Computed values

Crystal	Space group	Theory	Result
AlCo₆Ge	No. 123	r²SCAN with spin–orbit coupling	anisotropy constant K 0.051 MJ/m³; magnetocrystalline anisotropy energy 0.0048 meV per magnetic atom; magnetocrystalline anisotropy field μ₀H_A 0.11 T; hardness parameter κ 0.21; upper bound on (BH)_max 93 kJ/m³
RhNiFeNb	No. 47	r²SCAN with spin–orbit coupling	anisotropy constant K 0.24 MJ/m³; magnetocrystalline anisotropy energy 0.079 meV per magnetic atom; magnetocrystalline anisotropy field μ₀H_A 1.5 T; hardness parameter κ 1.36; upper bound on (BH)_max 32 kJ/m³
Rb2CoMnS4	Fddd	r²SCAN with spin–orbit coupling	anisotropy constant K 0.055 MJ/m³; magnetocrystalline anisotropy energy 0.035 meV per magnetic atom
Pd₆Ni₂Cr	No. 69	r²SCAN with spin–orbit coupling	anisotropy constant K 0.054 MJ/m³; magnetocrystalline anisotropy energy 0.014 meV per magnetic atom
PtCo₃V₂	No. 65	r²SCAN with spin–orbit coupling	anisotropy constant K 0.88 MJ/m³; magnetocrystalline anisotropy energy 0.13 meV per magnetic atom
Rb2LiVBr6	C2/m	r²SCAN with spin–orbit coupling	anisotropy constant K 0.031 MJ/m³; magnetocrystalline anisotropy energy 0.057 meV per magnetic atom
Pt₃Pd₂Mn₃	No. 65	r²SCAN with spin–orbit coupling	anisotropy constant K 0.92 MJ/m³; magnetocrystalline anisotropy energy 0.23 meV per magnetic atom; magnetocrystalline anisotropy field μ₀H_A 5.7 T
AuPt₂Ni	No. 166	r²SCAN with spin–orbit coupling	anisotropy constant K 2.94 MJ/m³; magnetocrystalline anisotropy field μ₀H_A 23 T
Al₅Mn₂Nb	No. 139	r²SCAN with spin–orbit coupling	anisotropy constant K 0.41 MJ/m³; magnetocrystalline anisotropy energy 0.15 meV per magnetic atom; magnetocrystalline anisotropy field μ₀H_A 2.2 T; hardness parameter κ 1.49; upper bound on (BH)_max 46 kJ/m³
Pt₅Fe₄Nb	No. 123	r²SCAN with spin–orbit coupling	anisotropy constant K 6.44 MJ/m³; magnetocrystalline anisotropy energy 1.4 meV per magnetic atom
Ti2CrPt2CuAl2	P-4m2	r²SCAN with spin–orbit coupling	anisotropy constant K 0.11 MJ/m³; magnetocrystalline anisotropy energy 0.077 meV per magnetic atom
BaCrAs₂O₈	No. 12	r²SCAN with spin–orbit coupling	anisotropy constant K 0.088 MJ/m³; magnetocrystalline anisotropy energy 0.094 meV per magnetic atom